Within PBEsol on HSE06 geometries, the v_O-Sr_Hf associate in HZO (Pc) (polar orthorhombic phase, Hf and Zr in alternate (001) planes, charge -1, spin 1/2, on the O site with 2 Hf and 1 Zr at a mean 2.11 Å, about C1 symmetry, nucleus: Hf with 6 O at 2.03 to 2.22 Å, 3.59 Å from the atom with the most spin) is found to have a Voronoi spin population of the atom of 0.156 electrons. the aqueous oxidation of the Si-Ge bond of Si(GeH3)2(OH)-GeH3 (a cluster model of SiGe) by H2O2 with HF (3 further explicit waters, etchant at 1 mol/L, its parts already together, multistep oxidation) was studied in ωB97M-V/C-PCM//B3LYP-D4 (remark: this method missed its lab check), where its ΔG_RC relative to isolated reactants (T = 25 °C) equals 24.1 kJ mol⁻¹, its free energy of activation from the separated reactants to the first transition state at 25 °C (Si–O bond formation with 2 hydrogen transfers) equals 99.8 kJ mol⁻¹, its relative Gibbs energy of the intermediate adduct (25 °C, separated reactants taken as zero) equals 46.4 kJ mol⁻¹ and its G(product complex) − G(separated reactants) at 25 °C equals -424.2 kJ mol⁻¹. trigonal hafnium disulfide (P3̄m1) (1T polytype, uniaxial tension along [0001], all other stress components relaxed) was studied in r²SCAN+rVV10, where its gap between the layers (at 0% tensile strain) equals 3.000 Å, its gap between the layers (at 1% tensile strain) equals 3.054 Å, its gap between the layers (at 2.5% tensile strain) equals 3.137 Å, its gap between the layers (at 5% tensile strain) equals 3.279 Å, its gap between the layers (at 7.5% tensile strain) equals 3.424 Å and its gap between the layers (at 8.8% tensile strain) equals 3.496 Å. One impact of a neutral 25 eV Ar atom on silicon (111) terminated atop every surface silicon atom by hydrogen, with 7.8 hydrogen per nm² exchanged for fluorine (vertical incidence, aimed 0.1 Å from the highest Si, line passing 0.10 Å from an F at z = +1.6 Å and 0.10 Å from an Si at z = 0 (z up from the top), slab 0 K) was studied in r²SCAN molecular dynamics (remark: one trajectory, not a mean), where its maximum depth d_max of Ar below the topmost host atom (negative above it) equals -2.51 Å, its minimum projectile–F separation during the impact equals 1.51 Å, its minimum projectile–Si separation during the impact equals 2.82 Å, its max. recoil KE of any Si slab atom equals 16.52 eV and its max. recoil KE of any F slab atom equals 5.60 eV. The point defect Sb_Ga in monoclinic gallium oxide (charge +1, spin 1/2, on the Ga site with 6 O at a mean 2.00 Å, about Cs symmetry, nucleus: Ga with 4 O at 1.82 to 1.86 Å, 3.37 Å from the atom with the most spin, mean of 2 alike) was studied in HSE06 hybrid DFT (remark: this charge is never the stable one; the isotropic part lacks core polarization), where its smallest-magnitude principal value of the ⁶⁹Ga hyperfine tensor equals 35.2 MHz, its gallium-69 hyperfine parameter along the principal axis of second-strongest coupling equals 35.6 MHz and its gallium-69 hyperfine parameter along the principal axis of strongest coupling equals 41.1 MHz. An ordered monolayer of the phosphonic acid C12H27O3P (R-PO(OH)2 → RPO3H* + H*, R = dodecyl, H* on a surface anion) on bare hexagonal La2O3(0001) was studied in BEEF-vdW on rev-vdW-DF2 geometries (remark: not checked against measurements; a small difference, which magnifies errors; at one density or more, protons moved, so the layer isn't quite the equation's product; at one density or more, includes a rearrangement of the surface), where its incremental reaction energy per added molecule (2.99 → 3.74 nm⁻², negative if exothermic) equals -3.0 eV and its incremental reaction energy per added molecule (3.74 → 4.99 nm⁻², negative if exothermic) equals 2.0 eV. Within r²SCAN+rVV10, the ligand transfer F* + AlCl2(CH3) → Cl* + AlFCl(CH3), which hands Cl to a top La atom (originally bonded to 9 F) on (0001) LaF₃ (surface area of 1.33 nm² per cell) (remark: other bonds change too) is found to have a chlorine-lanthanum distance in the transition-state geometry, for the bond that forms of 2.91 Å, an aluminum-fluorine distance in the transition-state geometry, for the bond that forms of 1.77 Å, a r(Al-Cl) at the TS, bond broken of 2.67 Å and a lower-bound estimate of the imaginary harmonic frequency at the transition state of 91 cm^-1. monoclinic P21/c Hf₀.₅Zr₀.₅O₂ co-doped with La (9.38%) and P (9.38%) on the cation sublattice (fully relaxed, single Hf₁₃Zr₁₃La₃P₃O₆₄ SQS) was studied in r²SCAN+rVV10, where its monoclinic angle β equals 96.6 degrees and its cell volume per cation equals 36.07 Å³. Within HSE06 hybrid DFT, Ti on Si's site next to interstitial F in 4H-SiC (P63mc) (4H polytype, charge 0, spin 1/2, on the quasi-cubic site of Si, about Cs symmetry, nucleus: Ti with 1 F at 1.87 Å, 4 C at 1.99 to 2.20 Å and 3 Si at 2.53 to 2.58 Å, part of the defect and with the most spin) (remark: transition-metal guests' couplings missed their lab check; this charge is never the stable one; the orbital term is left out, and may be large) is found to have a dipolar hyperfine constant T for ⁴⁷Ti (A∥ = a_iso + 2T) of 11.3 MHz. Within r²SCAN+rVV10, the band of the Si-O stretch of OH bonded to Si (the lower in wavenumber of 2 such; 3 modes per cell) at the reacting site before the step O-H* + HfCl4 → O-HfCl3* + HCl on α-quartz SiO2(10-10) with 7.6 vicinal silanols per nm² (1.3 nm² cell) (remark: such values missed their lab check in r2SCAN+rVV10) is found to have a harmonic wavenumber of the lowest mode in the band of 901 cm^-1 and a harmonic wavenumber of the highest mode in the band of 912 cm^-1. the reaction HfHCp(NH)* → HfH(Cp)* + NH* on Hf/N-terminated HfN(100) was studied in optB88-vdW//rev-vdW-DF2 (remark: this method puts whole depositions too far uphill), where its ΔE_r (each adsorbed species calculated separately) equals 1.88 eV. SiH₃N(CH₃)₂ on the Si-terminated (111) facet of TiSi₂ (C54 structure) after preadsorption of 8.8 CH₃ per nm² (in-plane cell area 1.36 nm²) was studied in RPBE//rev-vdW-DF2 (remark: the same calculation in rev-vdW-DF2 missed its lab check on clean surfaces; the surface itself rearranges; an adsorbed state may be short-lived; it may split as it lands; may include a further rebuilding of the surface), where its adsorbate binding energy (negative = attractive) equals 0.22 eV. tetragonal Hf₀.₅Zr₀.₅O₂ (P42/nmc) whose cation sites are 3.12% Al and 3.12% Gd and whose O sites are 1.56% vacant for charge compensation (fully relaxed, single Hf₁₅Zr₁₅AlGdO₆₃ SQS) was studied in DFT (PBEsol) (remark: the same calculation in r2SCAN+rVV10 missed its lab check; the tetragonal cell is distorted, and is tetragonal only on average; functionals disagree widely), where its mean static relative permittivity at constant strain equals 46.1, its smallest principal value of ε_r^S (static) equals 20.6, its median principal value of the static relative permittivity tensor, constant strain equals 44.1 and its highest principal static k value at fixed strain equals 73.7. Cl at a vacancy of Al near Al on Hf's site in orthorhombic Hf-Al compound HfAl (Cmcm) was studied in DFT (PBEsol) (remark: not checked against measurements), where its formation energy relative to that of off-center Cl on Hf's site equals -0.57 eV. S on O's site next to Sc on Hf's site in monoclinic HfO2 (P21/c) (charge 0, spin 1/2, on the O site with 3 Hf at a mean 2.08 Å, about C1 symmetry, nucleus: Hf with 6 O at 2.07 to 2.19 Å and 1 S at 2.44 Å, 2.44 Å from the atom with the most spin) was studied in HSE06 hybrid DFT (remark: this charge is never the stable one), where its Voronoi spin population of the atom equals -0.001 electrons, its net p-electron spin within the atom's projector augmented-wave sphere equals -0.001 electrons and its d contribution to the site's PAW-sphere spin magnetisation equals -0.002 electrons. The reaction N (adatom) + As (top layer) → N (top layer) + As (adatom) (incorporation of an adatom) on clean (110) surface of GaAs (A = 1.35 nm² per surface cell) was studied in RPBE//r²SCAN+rVV10 (remark: not checked against measurements; includes a rearrangement of the surface), where its E_inc (negative = favorable) equals -0.77 eV. Within r²SCAN+rVV10, a C atom (in a molecule with no bond to the surface; bonded to N and 2 C; C-N 1.36 Å, C-C 1.40 to 1.41 Å) of intact adsorbed benzotriazole on hydroxylated α-Al2O3(0001), with 15.3 bridging OH per nm² (coverage 0.73 per nm²) is found to have a height h above the top non-H atom of the adsorbate-free slab of 2.8 Å. Within r2SCAN meta-GGA, Cu solute at the Σ9(114)[11̄0] STGB in fcc Ir (Ir substitutional site, 0.5 Å off the boundary plane, 1 solute/1.25 nm²) (remark: this method missed its lab check) is found to have a solute segregation energy, referenced to a substitutional site in bulk Ir (negative values favour segregation) of -0.46 eV. Within DFT-LDA, polar orthorhombic (Pca21) Hf₀.₅Zr₀.₅O₂ with Ba on 3.12% of the cation sites and compensating vacancies on 1.56% of the O sites (in-plane cell vectors of the polar phase's (111) plane scaled by -1% biaxial strain, own orientation of lowest energy, one special quasi-random Zr₁₆Hf₁₅BaO₆₃ cell) (remark: not checked against measurements) is found to have a smallest pseudocubic lattice constant of 4.983 Å, a middle pseudocubic lattice parameter of 5.018 Å and a longest pseudocubic lattice parameter of 5.194 Å. Within PBE0-D3(BJ)/SMD//B3LYP-D4, the Si-N bond-breaking reaction in wet etching of silicon nitride by aqueous F⁻ (cluster model Si(OH)₃-NHSi(NH₂)₃) (extra explicit waters: 3, etchant: 1 M, mechanism: associative) (remark: this method missed its lab check) is found to have a G(product complex) − G(separated reactants) at 25 °C of -0.3 kJ mol⁻¹. hafnium-doped cubic SrTiO₃ (space group Pm-3m), 12.5% Ti-site substitution, 2.1×10²¹ cm⁻³ (periodically doped with neutral impurities, r2SCAN cell parameters from before doping, excluding SOC) was studied in HSE06 on r²SCAN geometries (remark: this method missed its lab check; forms that distort the whole host were lower), where its computed E_g(doped) − E_g(undoped), taken between host-like band edges equals 0.117 eV. Within r²SCAN+rVV10, the band of the N-C stretch of CH2 bonded to C and N (mixed with the C-C stretch of CH3 bonded to C; the 3rd highest in wavenumber of 4 such; 2 modes per cell) at the reacting site after the step Hf(NEtMe)4 → Hf(NEtMe)3* + NEtMe* on clean β-Si₃N₄(0001) slab (in-plane cell area of 1.5 nm²) (remark: such values missed their lab check in r2SCAN+rVV10; the product may have lower forms) is found to have an ω_harm (intensity-weighted mean) of 880 cm^-1 and a harmonic band position after H → D exchange of 735 cm^-1. Within G₀W₀@r²SCAN + r²SCAN relaxation energies, the point defect Ptᵢ in alpha-beryllium oxide (remark: a lower state may be missing; spin-orbit coupling matters here, and is left out; less sure for a partly filled d or f shell; an unsure finite-size correction; the host's gap may be too narrow; not converged with the cell's size; not checked against measurements) is found to have a transition level (4+/3+) above E_v of 2.48 eV, a triple donor level (3+/2+) above E_v of 2.85 eV, a double donor level (2+/+) above E_v of 3.37 eV and a transition level (2-/4-) above E_v of 9.74 eV. Na on Al's site in wurtzite AlN (P63mc) (charge +2, spin 1, about C3v symmetry, nucleus: Na with 4 N at 2.21 to 2.28 Å, part of the defect, 2.21 Å from the atom with the most spin) was studied in HSE06 hybrid DFT (remark: the ground state is unsure; may be spin-contaminated; the isotropic part lacks core polarization), where its ²³Na isotropic hyperfine coupling constant equals 66.0 MHz and its anisotropic ²³Na hyperfine constant b (A∥ = a + 2b) equals -10.7 MHz.